Calculations on W4Cr9 (R-3m) (-2.4% biaxial strain in the (0001) plane) with r²SCAN yield a strain normal to the (0001) plane of 1.962 %.
With HSE06, we obtain for ordered Cd0.25Mg0.75S0.625Te0.375 (P3m1, no. 156) ((0001) in-plane biaxial strain of -1%) a strain normal to the (0001) plane of 0.782 %.
Calculations on CaPd4O8 (R-3m, no. 166) ((0001) in-plane biaxial strain of -1.5%) with r²SCAN yield a strain normal to the (0001) plane of 1.745 %.
Calculations on Fe2Co (P-3m1, no. 164) ((0001) in-plane biaxial strain of +2.4%) with GGA-PBEsol yield a strain normal to the (0001) plane of -1.349 %.
Calculations on alpha-NiS (P63/mmc) (-0.75% biaxial strain in the (0001) plane) with r²SCAN yield a strain normal to the (0001) plane of 0.740 %.
Calculations on TaTi2Se4Te2 (P3m1, no. 156) ((0001) in-plane biaxial strain of +1%) with r²SCAN+D3(BJ) yield a strain normal to the (0001) plane of -0.623 %.
With r²SCAN+D3(BJ), we obtain for CdAl2SnO6 (P-3m1, no. 164) ((0001) in-plane biaxial strain of -2%) a strain normal to the (0001) plane of 3.883 %.
With r²SCAN, we obtain for La4RhAg2In (R-3m, no. 166) ((0001) in-plane biaxial strain of +1%) a strain normal to the (0001) plane of -0.792 %.